Ge at the Y position neighboring an interstitial H atom in cubic Y₂O₃ [#206] (in its lowest form at each charge) was studied in HSE (remark: not checked against measurements), where its ΔEf (q = 0) at a hydrostatic volume change ΔV/V0 = -1.5% equals 102 meV, its ΔEf (q = 0) at a hydrostatic volume change ΔV/V0 = +1.5% equals -110 meV, its E_f(ε) − E_f(0) for charge state q = 0, biaxial strain ε = -2% in the (001) plane, most favorable orientation equals 11 meV, its E_f(ε) − E_f(0) for charge state q = 0, biaxial strain ε = +2% in the (001) plane, most favorable orientation equals -226 meV, its formation enthalpy change of the defect in charge state 0 with uniaxial loading along [110] to -1% strain, preferred orientation equals -10 meV and its formation enthalpy change of the defect in charge state 0 with uniaxial loading along [110] to +1% strain, preferred orientation equals -48 meV.